First-principles data

1. a bilayer of ZrSSe (S-Zr-Se from the bottom) on SnS2 in AbC CbA stacking, sites lettered from the bottom, anions in capitals, strained to a common lattice: r2SCAN+rVV10 (remark: not checked against measurements) energy measured from that of the AbC AcB stacking sequence 62.58 meV per unit cell, d<sub>int</sub> (distance between the layers' facing atomic planes) 3.657 Å, electrostatic potential difference (vacuum above minus vacuum below) -125.0 mV